Q: What does r2SCAN give for rhombohedral Y$_{2}$Co$_{3}$Rh [R-3m] (remark: not the ground state; doubtful)?
A: The elastic constant C44 is 28.59 GPa, the highest zone-centre vibration of the computed cell is 263.9 cm⁻¹, the Poisson's ratio (Hill average) is 0.364, the longitudinal speed of sound in a polycrystal is 4.669 km/s, the transverse speed of sound in a polycrystal is 2.160 km/s and the elastic Debye temperature is 286.1 K.

Q: What does HSE12+SOC give for the (100) facet of orthorhombic VIr$_{5}$ [Cmmm] (film thickness 5.7 Å)?
A: The work function is 5.11 eV.

Q: What does r2SCAN+rVV10 give for a neutral H interstitial in MnPd2Au [P4/mmm] (32-atom cell, from the pure elements) (remark: doubtful: it includes the strain energy of another functional's geometry)?
A: The formation energy is 0.13 eV.

Task: estimate the r2SCAN result for orthorhombic ordered MnSi$_{1.5}$Ge$_{0.5}$ [Amm2].
Answer: density of states within about 0.4 eV of the Fermi level 0.225 states/eV per atom, spin polarisation near the Fermi level 71.62 %, highest zone-centre vibration of the computed cell 470.8 cm⁻¹, largest spin moment on one atom 1.211 μB, orbital moment of the most magnetic element 0.001 μB and energy of mixing from MnSi2 and MnGe2 in the I4/mmm structure 50.31 meV/atom